Calculated properties

Q: What does transition-state theory on rev-vdW-DF2//r2SCAN+rVV10 give for the reaction Mo(MeCp)(CO)2(NO) → Mo(MeCp)(CO)(NO)* + CO* (Mo(MeCp)(CO)2(NO) = dicarbonyl(methylcyclopentadienyl)(nitrosyl)molybdenum) at a full inhibitor layer of (dimethylamino)trimethylsilane (bound by SiMe3(NMe2) → SiC5H14N* + ½ H2; 2.0 per nm²) on bare W(110) (1.48 nm² cell, gas at 10 Pa) (remark: not checked against measurements; from a constrained structure, not a true saddle; other bonds change too; the inhibitors move aside, over an unknown barrier; the top may be a constrained point on the way into the layer; with estimated vibrations)?
A: The log10 of the net rate per site in s⁻¹, ignoring competing reactions (150 °C) is -5.7, the log10 of the net rate per site in s⁻¹, ignoring competing reactions (250 °C) is -5.0 and the log10 of the net rate per site in s⁻¹, ignoring competing reactions (350 °C) is -4.5.

Q: What does transition-state theory on r2SCAN+rVV10 give for the reaction [C5H9O2]* + Ru(EtCp)2 → EtCp* + [C5H9O2]Ru(EtCp) (Ru(EtCp)2 = bis(ethylcyclopentadienyl)ruthenium) at a full inhibitor layer of pivalic acid (bound by tBuCOOH + OH* → C5H9O2* + H2O; 2.8 per nm²), less one molecule per cell, on amorphous SiO2 surface with an OH density of 4.1 nm⁻² (1.45 nm² periodic slab, gas held at 10 Pa) (remark: not checked against measurements; from a constrained structure, not a true saddle; one patch of a glass that a learned potential made; the final products' energy is unknown; the slab has a lower form; with estimated vibrations)?
A: The log10 of the net rate per site in s⁻¹, ignoring competing reactions (150 °C) is -54.7, the log10 of the net rate per site in s⁻¹, ignoring competing reactions (250 °C) is -44.9 and the log10 of the net rate per site in s⁻¹, ignoring competing reactions (350 °C) is -38.2.

Q: What does transition-state theory on HSE06-D3(BJ)//r2SCAN+rVV10 give for the reaction WCl4* + H2 → WHCl3* + HCl on amorphous Al2O3 (7.2 OH per nm²) that has undergone O-H* + WCl5 → O-WCl4* + HCl (1.11 nm² periodic slab, gas held at 10 Pa) (remark: not checked against measurements; one patch of a glass that a learned potential made; the precursor's own reaction is doubtful; the slab has a lower form)?
A: The log10 of the net rate per site in s⁻¹, ignoring competing reactions (150 °C) is -9.8, the log10 of the net rate per site in s⁻¹, ignoring competing reactions (250 °C) is -7.4, the log10 of the net rate per site in s⁻¹, ignoring competing reactions (350 °C) is -5.8 and the log10 of the net rate per site in s⁻¹, ignoring competing reactions (450 °C) is -4.7.

Task: estimate the transition-state theory on HSE06-D3(BJ)//r2SCAN+rVV10 result for the reaction [C5H7O2]* + Ru(tmm)(CO)3 → [C5H7O2]Ru(tmm)(CO)2* + CO (Ru(tmm)(CO)3 = tricarbonyl(trimethylenemethane)ruthenium) at a full inhibitor layer of acetylacetone (enol) (bound by Hacac + NH2* → C5H7O2* + NH3; 3.4 per nm²), less one molecule per cell, on non-crystalline Si3N4 with 4.3 surface NH2 and 4.3 surface NH per square nanometer (1.16 nm² periodic slab, gas held at 10 Pa) (remark: not checked against measurements; an unconfirmed saddle; its edge-sharing tetrahedra may be unusually reactive; one patch of a glass that a learned potential made; the slab has a lower form; with estimated vibrations).
Answer: log10 of the net rate per site in s⁻¹, ignoring competing reactions (150 °C) -16.1, log10 of the net rate per site in s⁻¹, ignoring competing reactions (250 °C) -13.1 and log10 of the net rate per site in s⁻¹, ignoring competing reactions (350 °C) -11.0

Task: estimate the transition-state theory on rev-vdW-DF2//r2SCAN+rVV10 result for the reaction [C2H3O2]* + Hf(NO3)4 → NO3* + [C2H3O2]Hf(NO3)3* at a full inhibitor layer of acetic acid (bound by AcOH → C2H3O2* + ½ H2; 7.6 per nm²) on clean Ru(0001) (1.57 nm² periodic slab, gas held at 10 Pa) (remark: not checked against measurements; a product has no bond to the surface, and might desorb; an inhibitor lifts off the surface, over an unknown barrier; an unconfirmed saddle; the adsorbed precursor is ionized, so this holds only at about one per cell; the product can fall back, so it assumes a further step that takes 1 s; with estimated vibrations).
Answer: log10 of the net rate per site in s⁻¹, ignoring competing reactions (150 °C) -1.6, log10 of the net rate per site in s⁻¹, ignoring competing reactions (250 °C) -4.0 and log10 of the net rate per site in s⁻¹, ignoring competing reactions (350 °C) -5.7

Q: What does transition-state theory on r2SCAN+rVV10 give for the reaction O-[C4H12NSi]* + Ru(EtCp)2 → O-Ru(EtCp)* + [C4H12NSi]EtCp (Ru(EtCp)2 = bis(ethylcyclopentadienyl)ruthenium) at a full inhibitor layer of bis(dimethylamino)dimethylsilane (bound by SiMe2(NMe2)2 + H* → SiC4H12N* + C2H7N; 3.1 per nm²) on amorphous Ta2O5 with 4.7 OH per nm² (1.27 nm² cell, gas at 10 Pa) (remark: not checked against measurements; from a constrained structure, not a true saddle; one patch of a glass that a learned potential made; the final products' energy is unknown; the slab has a lower form; with estimated vibrations)?
A: The log10 of the net rate per site in s⁻¹, ignoring competing reactions (150 °C) is -64.6, the log10 of the net rate per site in s⁻¹, ignoring competing reactions (250 °C) is -52.7 and the log10 of the net rate per site in s⁻¹, ignoring competing reactions (350 °C) is -44.6.

Task: estimate the transition-state theory on rev-vdW-DF2//r2SCAN+rVV10 result for the reaction MoCl5 → MoCl4* + Cl* at a full inhibitor layer of CF3COOH (bound by CF3COOH → C2O2F3* + ½ H2; 5.6 per nm²), less one molecule per cell, on pristine (100) surface of TiN (1.78 nm² periodic slab, gas held at 10 Pa) (remark: not checked against measurements; the product can fall back, so it assumes a further step that takes 1 s; with estimated vibrations).
Answer: log10 of the net rate per site in s⁻¹, ignoring competing reactions (250 °C) -7.8, log10 of the net rate per site in s⁻¹, ignoring competing reactions (400 °C) -9.4 and log10 of the net rate per site in s⁻¹, ignoring competing reactions (550 °C) -10.4

Q: What does transition-state theory on r2SCAN+rVV10 give for the reaction [C5H4N]* + HfCp(NMe2)3 → NMe2* + [C5H4N]Hf(C5H5)(NMe2)2* (HfCp(NMe2)3 = (cyclopentadienyl)tris(dimethylamido)hafnium) at a full inhibitor layer of pyridine (bound by pyridine → C5H4N* + ½ H2; 4.7 per nm²), less one molecule per cell, on clean Cu(111) (1.48 nm² periodic slab, gas held at 10 Pa) (remark: not checked against measurements; a surface atom is drawn up, over an unknown barrier; from a constrained structure, not a true saddle; the final products' energy is unknown; with estimated vibrations)?
A: The log10 of the net rate per site in s⁻¹, ignoring competing reactions (150 °C) is -33.2, the log10 of the net rate per site in s⁻¹, ignoring competing reactions (250 °C) is -27.4 and the log10 of the net rate per site in s⁻¹, ignoring competing reactions (350 °C) is -23.3.

Q: What does transition-state theory on r2SCAN+rVV10 give for the reaction OctPO3H2 → C8H18O3P* + H* (by C-H scission; OctPO3H2 = octylphosphonic acid) on bare Mo(110) (1.54 nm² cell, gas at 10 Pa) (remark: this method missed its lab check on sticking probabilities; crowded by its periodic images; with estimated vibrations)?
A: The log10 of the net rate per site in s⁻¹, ignoring competing reactions (150 °C) is 4.2, the log10 of the net rate per site in s⁻¹, ignoring competing reactions (250 °C) is 4.2, the log10 of the net rate per site in s⁻¹, ignoring competing reactions (350 °C) is 4.2 and the log10 of the net rate per site in s⁻¹, ignoring competing reactions (450 °C) is 4.1.

Q: What does transition-state theory on rev-vdW-DF2//r2SCAN+rVV10 give for the reaction MeSH → SMe* + H* (by S-H scission; MeSH = methanethiol) on amorphous HfO2 surface with an OH density of 6.7 nm⁻² (1.19 nm² periodic slab, gas held at 10 Pa) (remark: this method missed its lab check on sticking probabilities; one patch of a glass that a learned potential made; other bonds change too; the product can fall back, so it assumes a further step that takes 1 s; with estimated vibrations)?
A: The log10 of the net rate per site in s⁻¹, ignoring competing reactions (150 °C) is -6.3, the log10 of the net rate per site in s⁻¹, ignoring competing reactions (250 °C) is -7.4, the log10 of the net rate per site in s⁻¹, ignoring competing reactions (350 °C) is -8.2 and the log10 of the net rate per site in s⁻¹, ignoring competing reactions (450 °C) is -8.7.

Task: estimate the transition-state theory on r2SCAN+rVV10 result for the reaction O-H* + Ru(acac)2(CO)2 → O-Ru(acac)(CO)2* + Hacac (Ru(acac)2(CO)2 = bis(acetylacetonato)dicarbonylruthenium) on OH-covered Cu2O(100) (5.6 bridging OH per nm²), a model for native Cu oxide (1.43 nm² periodic slab, gas held at 10 Pa) (remark: this method missed its lab check on sticking probabilities; a higher saddle may lie on the way; an unconfirmed saddle; from a constrained structure, not a true saddle).
Answer: log10 of the net rate per site in s⁻¹, ignoring competing reactions (150 °C) -5.2, log10 of the net rate per site in s⁻¹, ignoring competing reactions (250 °C) -5.0, log10 of the net rate per site in s⁻¹, ignoring competing reactions (350 °C) -4.8 and log10 of the net rate per site in s⁻¹, ignoring competing reactions (450 °C) -4.6